We ran optB88-vdW//rev-vdW-DF2 on the reaction B2* → 2 B* on Si-terminated MnP-type RhSi(011) (axes b < a < c) (remark: not checked against measurements) and found that its energy of reaction with all species adsorbed separately is 0.84 eV. When the reaction HfCl4 → HfCl3* + Cl* at a full inhibitor layer of isopropanol (bound by iPrOH → C3H7O* + ½ H2; 4.0 per nm²) on clean W(110) surface (slab cell with a surface area of 1.48 nm²) is calculated with r2SCAN+rVV10 (remark: not checked against measurements; the inhibitors move aside, over an unknown barrier), the reaction energy with the products still adsorbed, referenced to the separated reactants is -1.20 eV.